{"formula": "tetragonal K3PdC2F", "sg": "P4/mmm", "xc": "an independent-particle absorption spectrum (r²SCAN+rVV10, shifted to HSE06's gap)", "birefringence at 589 nm": 2.298, "calculated height of the onset of absorption above the band gap [eV]": 0.25}
{"formula": "orthorhombic Na4P2Se6", "sg": "Cmce", "xc": "an independent-particle absorption spectrum (r²SCAN+rVV10, shifted to HSE06's gap)", "birefringence at 589 nm": 0.167, "refractive index at 589 nm": 2.43, "calculated height of the onset of absorption above the band gap [eV]": 0.20}
{"formula": "double perovskite Sr2MgWO6", "sg": "I4/m", "xc": "an independent-particle absorption spectrum (r²SCAN, shifted to HSE06's gap)", "birefringence at 589 nm": 0.007, "refractive index at 589 nm": 2.10, "calculated height of the onset of absorption above the band gap [eV]": 0.23}
{"formula": "Rb2PtCl4", "sg": "P4/mmm", "xc": "an independent-particle absorption spectrum (r²SCAN+rVV10, shifted to HSE06's gap)", "birefringence at 589 nm": 0.153, "refractive index at 589 nm": 1.74, "calculated height of the onset of absorption above the band gap [eV]": 1.85}
{"formula": "cubic LiSr4B3N6", "sg": "Im-3m", "xc": "an independent-particle absorption spectrum (r²SCAN, shifted to HSE06's gap)", "birefringence at 589 nm": 0.000, "refractive index at 589 nm": 2.03, "calculated height of the onset of absorption above the band gap [eV]": 1.31}
{"formula": "cubic K4ZrSe4", "sg": "P-43m", "xc": "an independent-particle absorption spectrum (r²SCAN, shifted to HSE06's gap)", "birefringence at 589 nm": 0.000, "refractive index at 589 nm": 2.13, "calculated height of the onset of absorption above the band gap [eV]": 0.10}
{"formula": "Br3F", "sg": "Cm", "xc": "an independent-particle absorption spectrum (r²SCAN+rVV10, shifted to HSE06's gap)", "birefringence at 589 nm": 1.205, "refractive index at 589 nm": 2.31, "calculated height of the onset of absorption above the band gap [eV]": 0.12}
{"formula": "orthorhombic In2(BF4)F", "sg": "Pnnm", "xc": "an independent-particle absorption spectrum (r²SCAN, shifted to HSE06's gap)", "birefringence at 589 nm": 0.131, "refractive index at 589 nm": 1.90, "calculated height of the onset of absorption above the band gap [eV]": 0.11}